Task: estimate the ωB97M-V/C-PCM//B3LYP-D4 result for breaking of the Si–Ge bond in the SiGe model compound Si(GeH$_3$)(OH)$_2$-GeH$_3$ by HF combined with ethanoic acid under aqueous conditions (reactants plus 3 explicit H2O, preformed etchant complex conc. 1 M, associative mechanism) (remark: this method missed its lab check).
Answer: free energy of the pre-reaction complex with respect to the isolated reactants at 25 °C 29.6 kJ mol⁻¹, ΔG$_{TS1}$ referenced to the separate reactants (Si–F bond making and H transfer, T = 25 °C) 54.5 kJ mol⁻¹, free energy of intermediate 1 (adduct) at 25 °C with respect to the separated reactants 45.2 kJ mol⁻¹, ΔG(isolated reactants → transition state 2) for cleavage of the Si–Ge bond at 25 °C 60.7 kJ mol⁻¹, ΔG(IM2) relative to isolated reactants (bond cleaved, new group on central atom, T = 25 °C) 50.8 kJ mol⁻¹ and G$_{rel}$ of the 3rd TS (2 H transfers, T = 25 °C, separated reactants as reference) 53.7 kJ mol⁻¹

Q: What does r²SCAN give for an O atom (bonded to 1 In and 1 Ga; to 2 In and 1 Ga without the defect; 3.20 Å from the defect) at an O vacancy (charge 0; the missing O was bonded to 1 In and 2 Ga; nearest metals Ga at 1.5 Å, In at 1.7 Å, Ga at 2.9 Å, In at 3.0 Å and Zn at 3.2 Å) in amorphous In-Ga-Zn-O (In:Ga:Zn = 4:2:3) (remark: such values missed their lab check; a learned potential made the glass)?
A: The ¹⁷O quadrupole coupling constant (C_Q) is 5.19 MHz and the η (EFG) is 0.70.

Q: What does ωB97M-V//ωB97X-D3(BJ) give for the process AlH$_2$F(g) + e⁻ → AlHF(g) + H⁺(g) + 2e⁻ (remark: not checked against measurements)?
A: The thermochemical reaction threshold ΔE(0 K) is 17.08 eV.

Q: What does HSE06 on r2SCAN geometries give for an O atom (bonded to 1 In, 1 Ga and 1 Zn; 3.58 Å from the defect) at interstitial H (charge +1; as a hydroxyl; nearest metals In at 2.7 Å, In at 2.8 Å, In at 2.9 Å, In at 3.0 Å and In at 3.1 Å) in amorphous In-Ga-Zn-O (In:Ga:Zn = 4:1:1) (remark: such values missed their lab check; a learned potential made the glass; includes a lasting rearrangement of the glass)?
A: The ¹⁷O quadrupole coupling constant (C_Q) is 4.41 MHz.

Q: What does optB86b-vdW give for an antiparallel bilayer of PtSe2 on HfS2 in AbC CbA stacking (sites lettered from the bottom, anions in capitals, strained to a common lattice) (remark: not checked against measurements; sensitive to the choice of valence shells)?
A: The stacking energy ΔE$_{stack}$ relative to the AbC AcB registry is 74.65 meV per unit cell and the d$_{int}$ (distance between the layers' facing atomic planes) is 3.589 Å.

Q: What does DD-PBE0 on HSE06 geometries give for interstitial C next to interstitial F in diamond cubic Si [Fd-3m] (charge 0, spin 1/2, about Cs symmetry, nucleus: Si with 1 C at 1.87 Å and 3 Si at 2.32 to 2.47 Å, 1.87 Å from the atom with the most spin) (remark: sensitive to the k-mesh)?
A: The spin density integrated over the atom's Voronoi cell is 0.016 electrons.

Task: estimate the r2SCAN+rVV10 on rescaled rev-vdW-DF2 geometries result for fluorine outdiffusion at the silicon-terminated (111) surface of C54 TiSi$_2$ (axes a < b < c, the most weakly bound atom of an adsorbed layer of 10.3 F atoms/nm² (7 per cell), with the others left on the surface, from its most stable site 2.15 to 4.3 Å deep to that up to 2.15 Å deep) (remark: not checked against measurements; the clean surface is partly reconstructed; the layer reconstructs the surface, and other reconstructions may be lower; metastable, as a structure with a displaced host atom lies lower; the saddle leads to a state with a displaced host atom).
Answer: overall activation energy (no ZPE) 0.25 eV

Q: What does HSE06 ΔSCF on r2SCAN+rVV10 geometries give for a surface Si atom (bonded to 4 O, and to N of the adsorbate; 1.5 Å below the adsorbate-free surface's top heavy atom) beside intact adsorbed aniline on dried amorphous SiO$_2$ surface with strained, exposed Si and a free OH density of 1.4 nm⁻² (0.69 nm⁻² coverage) (remark: its lab check passed, but had no case like this; one small patch, and a learned potential made the glass; the surface is metastable, as it has a lower form)?
A: The silicon 2p3/2 ionisation energy referred to the adsorbate-free surface's vacuum level after calibration against a single measured line is 109.32 eV and the ΔBE(Si 2p3/2) vs. the substrate peak is 0.47 eV.

Task: estimate the binary-encounter-Bethe (BEB) theory on Hartree-Fock orbitals with an ωB97M-V threshold result for gaseous MoCl4(OiPr) (name: tetrachloro(isopropoxo)molybdenum) (remark: not checked against measurements; its ionization threshold is unsure; Hartree-Fock's electronic state may differ from DFT's).
Answer: total electron-impact ionization cross section at 70 eV 24.3 Å², total electron-impact ionization cross section at 100 eV 23.8 Å², total electron-impact ionization cross section at 200 eV 19.0 Å², total electron-impact ionization cross section at 500 eV 11.2 Å² and total electron-impact ionization cross section at 1000 eV 6.80 Å²

Task: estimate the HSE result for Si_Ti in a stack of (001)-oriented m-HfO$_2$ between (001)-oriented Ti$_3$AlC electrodes (electrode surface layer at interface 1, site coordination 4 Al + 1 C + 1 O, 7.5×10¹³/cm²) (remark: one site in one model; includes another atom's leaving its site; run without spin; only its sign was checked against measurements).
Answer: change in n-type Schottky barrier height, ΔSBH_n (positive with rising EWF) 0.08 eV

Q: What does HSE06 (partly with r2SCAN force constants) + T-matrix and Boltzmann transport give for H$_\text{i}$ in c-BN (neutral charge state, 1 unpaired electron, defect concentration 1 × 10²⁰ cm⁻³) (remark: the same calculation in r2SCAN missed its lab check; leaves out scattering by the defect's spin or reorientation; from a small supercell, whose images affect the defect strongly)?
A: The mean defect scattering rate of 3 THz phonons is 0.045 ns⁻¹, the mean defect scattering rate of 4 THz phonons is 0.16 ns⁻¹, the mean defect scattering rate of 6 THz phonons is 1.0 ns⁻¹, the mean defect scattering rate of 8 THz phonons is 4.7 ns⁻¹, the mean defect scattering rate of 12 THz phonons is 92 ns⁻¹ and the mean defect scattering rate of 16 THz phonons is 83 ns⁻¹.

Task: estimate the r²SCAN result for an O atom (bonded to 1 In and 2 Ga; to 2 In and 2 Ga without the defect; 3.77 Å from the defect) at interstitial H (charge +1; as a hydroxyl; nearest metals Ga at 2.3 Å, Zn at 2.6 Å, Ga at 2.9 Å, In at 3.1 Å and Ga at 3.2 Å) in amorphous In-Ga-Zn-O (In:Ga:Zn = 2:2:1) (remark: not checked against measurements; a learned potential made the glass; includes a lasting rearrangement of the glass; without the cell's charged background, about 0.2 eV higher per unit of positive charge; with the core hole its sign may differ).
Answer: initial-state O 1s core-level shift (CLS) from the mean O binding energy in the defect-free film 0.18 eV and initial-state O 1s core-level shift (CLS) from the same atom's binding energy in the pristine structure -0.19 eV

Q: What does harmonic transition-state theory on optB88-vdW//rev-vdW-DF2 give for the reaction Ru(C2H5)(Cp)* → Ru(Cp)* + C2H5* on Ru(0001) (remark: the same calculation in rev-vdW-DF2 missed its lab check on barriers; no saddle, as the path falls straight to the products)?
A: The log10 k$_{fwd}$ (s⁻¹) at 200 °C is 10.4, the log10 k$_{fwd}$ (s⁻¹) at 300 °C is 10.8, the log10 k$_{fwd}$ (s⁻¹) at 400 °C is 11.1 and the log10 of the reverse reaction rate per site in s⁻¹ at unit coverages and 300 °C is 5.6.

Task: estimate the scalar-relativistic CCSD(T) result for the zirconium–antimony neutral-atom pair in isolation (lowest state identified, atoms colliding head-on, vs. initial relative kinetic energy) (remark: not checked against measurements).
Answer: r$_{min}$(E = 1 eV) 2.058 Å, r$_{min}$(E = 30 eV) 1.538 Å, r$_{min}$(E = 100 eV) 1.229 Å, r$_{min}$(E = 300 eV) 0.952 Å, r$_{min}$(E = 1000 eV) 0.702 Å and r$_{min}$(E = 3000 eV) 0.4971 Å

Task: estimate the transition-state theory on ωB97M-V//r2SCAN+rVV10 result for tetrakis(dimethylamido)hafnium adsorbed on a full inhibitor layer of trimethoxy(phenyl)silane (bound by SiPh(OMe)3 + H* → SiC8H11O2* + CH4O; 2.5 per nm²) on a-HfO$_2$ with an OH site density of 6.7 sites/nm² (10 Pa gas pressure, 1.19 nm² cell) (remark: not checked against measurements; one patch of a glass that a learned potential made; with estimated vibrations).
Answer: log10 θ$_{mol}$,eq (fractional, non-reactive) at 250 °C -6.6

Task: estimate the r2SCAN ΔSCF on r2SCAN+rVV10 geometries result for a C atom (bonded to H, O and 2 C) of intact adsorbed iPrOH on bare Mo(110) (coverage 0.89 per nm²).
Answer: C 1s core-electron binding energy (CEBE) from E$_F$ on a scale anchored to one measured line 286.83 eV